Calculated properties

formula	system	theory	remark	result
gaseous Ru(CO)2(NH3)	name: amminedicarbonylruthenium	ωB97M-V//ωB97X-D3(BJ)	-	ground-state spin multiplicity (2S + 1) 1
gaseous Mo(OMe)3	name: trimethoxomolybdenum	ωB97M-V//ωB97X-D3(BJ)	-	ground-state spin multiplicity (2S + 1) 4
gaseous Mo(O2CH)2⁻	rearranged, anion of: bis(formato)molybdenum	ωB97M-V//ωB97X-D3(BJ)	a ground state's spin is unsure	ground-state spin multiplicity (2S + 1) 6
gaseous PEt2	-	ωB97M-V//PBE0-D3(BJ)	-	ground-state multiplicity 2
gaseous Sn(NMe2)3⁺	cation of: tris(dimethylamido)tin	ωB97M-V//ωB97X-D3(BJ)	-	ground-state spin multiplicity (2S + 1) 1
gaseous C2F3⁺	cation of: trifluorovinyl radical	ωB97M-V//ωB97X-D3(BJ)	a ground state's spin is unsure	ground-state spin multiplicity (2S + 1) 3
gaseous CoF(CO)3	name: tricarbonylfluorocobalt	ωB97M-V//ωB97X-D3(BJ)	a ground state's spin is unsure	ground-state spin multiplicity (2S + 1) 3
gaseous Mo(O)HF2	-	ωB97M-V//PBE0-D3(BJ)	-	ground-state multiplicity 2